Simulation summary

crystal	case	theory	remark	EB(Al 2p3/2) − EB(substrate Al 2p3/2) [eV]
bare RuAl(110)	surface Al atom (bonded to 6 Ru and 4 Al, and to Cl and W of the adsorbate; level with the adsorbate-free surface's top heavy atom) beside reacted WOCl4 (split into Cl3OW (on Al and Ru) and Cl (on Al and Ru)), coverage 1.00 per nm²	RPBE ΔSCF on r2SCAN+rVV10 geometries	its lab check passed, but had no case like this; other products may be lower	0.74